Computed values

When Cu1 Mg3 Ni2 in P-3m1 is calculated with mBEEF, the ΔE_f is -0.16 eV/atom. When C2 Sc2 Ta1 in C2/c is calculated with MACE-MPA-0 (machine-learned potential), the ΔE_f is -0.66 eV/atom. We ran DFT-LDA on Ni2Cu3 in P-3m1 (remark: doubtful: it includes the strain energy of another functional's geometry) and found that its ΔE_f is 0.32 eV/atom. When Li1 Si1 Zr1 in P-6m2 is calculated with HSE06 hybrid DFT, the ΔE_f is -0.48 eV/atom. We ran optPBE-vdW on Ba3RhO6 in C2/m (remark: not the ground state) and found that its ΔE_f is -2.16 eV/atom. When ordered Sn0.875Si0.125 in R3m is calculated with r2SCAN meta-GGA, the ΔE_f is 0.07 eV/atom. We ran r²SCAN+D3(BJ) on La1 O6 Sb1 Sn1 in P312 (remark: doubtful: it includes the strain energy of another functional's geometry) and found that its ΔE_f is -2.41 eV/atom. When SrLaAl2Si2 in P-3m1 is calculated with r2SCAN meta-GGA, the ΔE_f is -0.58 eV/atom. When Cs2SiClBr5 in I4mm is calculated with DFT (PBEsol), the ΔE_f is -1.44 eV/atom. When Al2 As2 B1 P1 in I-4m2 is calculated with r²SCAN+D3(BJ), the ΔE_f is -0.31 eV/atom. When C3 Ge2 Si4 Sn3 in Cm is calculated with HSE06 hybrid DFT, the ΔE_f is 0.46 eV/atom. When ordered SnSe0.5S1.5 in R-3m is calculated with MACE-MPA-0 (machine-learned potential), the ΔE_f is -0.38 eV/atom.